At the DFT-LDA level, an atomically thin sheet of WNbS2Se2 (+1.5% biaxial strain in its plane) shows a density of states N(E) averaged over approximately EF ± 0.2 eV of 0.487 states/eV per atom.
At the r2SCAN+rVV10 level, AlIn2YN4 (P2/m, monoclinic) shows a K0 of 177 GPa.
According to GGA-PBEsol, FeAgO2 (R-3m, rhombohedral) (+4.5% uniaxial strain along [1-100], other dimensions held) has a net spin moment of 0.26 μ_B/atom.
At the LAK level, TiHfSi4 (Amm2, orthorhombic) (remark: doubtful: it includes the strain energy of another functional's geometry) shows an enthalpy of formation of -0.42 eV per atom.
At the MACE-MPA-0 (machine-learned potential) level, AuSb3 (I4/mmm, tetragonal) shows an enthalpy of formation of 0.23 eV per atom.
According to MACE-MPA-0 (machine-learned potential), Ru2Co4NiPt (P2/m) (+1.5% biaxial strain in the (010) plane) has a volume of 12.8 Å³ per atom.
According to CHGNet 0.3.0 (machine-learned potential), ZrN (P63/mmc, hexagonal) (-0.75% uniaxial strain along [11-20]) has a strain energy per atom of 0.338 meV/atom and a longitudinal stress in uniaxial tension (+) or compression (−) of -1.137 GPa.
According to GGA-PBEsol, NiAgCuAl (F-43m) has a volume of 13.1 Å³ per atom.